* low-density amorphous InGaZnO4 (5.53 g/cm³), Zn atom (bonded to 4 O at 1.91 to 2.03 Å), no defects, quench #7: HSE06 on r2SCAN geometries (remark: such values missed their lab check; a learned potential made the glass; the sign means little, as η is near 1) ⁶⁷Zn quadrupolar coupling constant C_Q -22.7 MHz